First-principles data

crystal, space group, case, functional, remark, result
tetragonal NaAgPo, P4/nmm, -, PET-MAD-S 1.6 (machine-learned potential), -, energy of formation -0.5 eV per atom
orthorhombic TiRuGa, Imma, -, HSE06, -, density of states within about 0.2 eV of the Fermi level 0.821 states/eV per atom
hexagonal Mg6RhIn2, P-62m, -, MS1, -, density of states within about 0.2 eV of the Fermi level 0.326 states/eV per atom
monoclinic Al2Ga2N3As, Cm, -, HISS, doubtful, calculated band gap 0.7 eV
hexagonal Hf2TiMnAl3, P6mm, -, HSE06, doubtful: it includes the strain energy of another functional's geometry, energy of formation -0.3 eV per atom
tetragonal HfZr2Zn3, P4/mmm, -, PET-OMat-S (machine-learned potential), -, elastic constant C44 68.71 GPa; Poisson's ratio (Hill average) 0.337; longitudinal speed of sound in a polycrystal 4.378 km/s; transverse speed of sound in a polycrystal 2.174 km/s; elastic Debye temperature 275.0 K
monoclinic Zr2P2O, C2/m, -, r2SCAN, -, density of states within about 0.2 eV of the Fermi level 0.146 states/eV per atom
trigonal W2Ti2S7Se, P3m1, -, PBEsol+DMFT, -, largest lasting moment of a d shell in the paramagnet 0.104 μB; largest instantaneous moment of a d shell 1.494 μB; mass enhancement of the quasiparticles 1.076
cubic AgSn2, Fm-3m, +0.8% isotropic strain within the (111) plane, HSE06, -, "energy relative to the unstrained cell 0.194 meV/atom; mean in-plane stress, positive in tension 0.148 GPa"
trigonal ZrSn2S4Se2, P3m1, -, HSE06+D3(BJ), -, lowest optical phonon at the zone centre (negative if imaginary) 27.12 cm⁻¹
orthorhombic Rb2VCl3F, Immm, "ε = +2.4% along [001], all other strain components zero", r2SCAN, not the ground state; without LO-TO splitting, top optical phonon 358 cm⁻¹
cubic Ti3GaC, Pm-3m, -, LDA, -, density of states within about 0.4 eV of the Fermi level 0.627 states/eV per atom